Simulation summary

BaSeP2O8 in C2/m, No. 12 was studied in SevenNet-0 (machine-learned potential), where its ΔEf equals -1.97 eV per atom.

Within DFT-PBEsol, Cu5Pt6As in Immm, No. 71 is found to have a ΔEf of -0.17 eV per atom.

Within MS0, La2SeSTe4 in Amm2, No. 38 (remark: doubtful: it includes the strain energy of another functional's geometry) is found to have a ΔEf of -1.39 eV per atom.

Pb2Sn2SeTe3 in R-3m was studied in DFT-PBEsol, where its ΔEf equals -0.36 eV per atom.

Sc8Se6Te5S in Pm was studied in MACE-MPA-0+D3(BJ) (machine-learned potential), where its ΔEf equals -1.49 eV per atom.

Within vdW-DF-cx, SrGeN2 in I-42d, No. 122 (remark: doubtful: it includes the strain energy of another functional's geometry) is found to have a ΔEf of -0.85 eV per atom.

Within DFT (LDA), RuLaGe in P4/nmm, No. 129 (remark: doubtful: it includes the strain energy of another functional's geometry) is found to have a ΔEf of -0.67 eV per atom.

Within PET-OMAD-S (machine-learned potential), HgMgS2 in Cm, No. 8 is found to have a ΔEf of -0.78 eV per atom.

BaCo2B2 in I4/mmm was studied in DFT (LDA) (remark: doubtful: it includes the strain energy of another functional's geometry), where its ΔEf equals -0.32 eV per atom.

Ni6PdCo2 in C2/m, No. 12 was studied in DFT-r2SCAN (remark: doubtful: it includes the strain energy of another functional's geometry), where its ΔEf equals 0.03 eV per atom.

Ta2MoSi2 in P4/mbm was studied in N12 (remark: doubtful: it includes the strain energy of another functional's geometry), where its ΔEf equals -0.66 eV per atom.

scheelite-type RbO4I was studied in SCAN (remark: doubtful: it includes the strain energy of another functional's geometry), where its ΔEf equals -0.87 eV per atom.

ZnMgS2 in Pmc21, No. 26 was studied in mBEEF (remark: doubtful: it includes the strain energy of another functional's geometry), where its ΔEf equals -1.26 eV per atom.

SnNi2Pd in P4/mmm, No. 123 was studied in r²SCAN+rVV10, where its ΔEf equals -0.24 eV per atom.

Within DFT-PBEsol, CdFrP in P4/nmm, No. 129 is found to have a ΔEf of -0.32 eV per atom.

Within optB88-vdW, In2PtRhBa in P4/nmm, No. 129 (remark: doubtful: it includes the strain energy of another functional's geometry) is found to have a ΔEf of -0.61 eV per atom.

YCaSe2 in P4/mmm, No. 123 was studied in vdW-DF-cx, where its ΔEf equals -1.98 eV per atom.

Pt3Ir in P4/nmm, No. 129 was studied in optB88-vdW (remark: doubtful: it includes the strain energy of another functional's geometry), where its ΔEf equals 0.04 eV per atom.

Within SevenNet-l3i5 (machine-learned potential), FeCsI2Br in C2/m, No. 12 (remark: doubtful: it relaxed to a cell whose proportions differ from the given one's by over 8%) is found to have a ΔEf of -0.93 eV per atom.

CsBrCl2 in P63/mmc, No. 194 was studied in DFT-PBEsol, where its ΔEf equals -1.17 eV per atom.

Cu7Ag2 in Immm, No. 71 was studied in DFT-r2SCAN, where its ΔEf equals 0.06 eV per atom.

Within TM, Au3Cu5Sc2Ca6 in I4mm, No. 107 (remark: doubtful: it includes the strain energy of another functional's geometry) is found to have a ΔEf of -0.22 eV per atom.

Na3TaS4 in I-42m was studied in SevenNet-0 (machine-learned potential), where its ΔEf equals -1.13 eV per atom.

Be2Pb2PAs3 in C2 was studied in DFT-r2SCAN, where its ΔEf equals -0.11 eV per atom.